Simulation summary

When Ag9Ga2Sn (P4/mmm) is calculated with r2SCAN, the Ag 4d PDOS per atom integrated over occupied states is 9.8, the mean energy of the filled silver 4d states measured from the Fermi level is -5.08 eV, the Ga 4s PDOS per atom integrated over occupied states is 1.5, the mean energy of the filled gallium 4s states measured from the Fermi level is -6.36 eV, the Ga 4p PDOS per atom integrated over occupied states is 2.5 and the mean energy of the filled gallium 4p states measured from the Fermi level is -3.34 eV.

We ran r2SCAN+U on PbMo3(BO3)4 (C2) and found that its Pb 6s PDOS per atom integrated over occupied states is 1.9, its VBM-referenced center of mass of the occupied Pb 6s partial DOS is -5.83 eV, its Pb 6p PDOS per atom integrated over occupied states is 0.8, its VBM-referenced center of mass of the occupied Pb 6p partial DOS is -4.33 eV, its Mo 4d PDOS per atom integrated over occupied states is 3.9 and its VBM-referenced center of mass of the occupied Mo 4d partial DOS is -3.00 eV.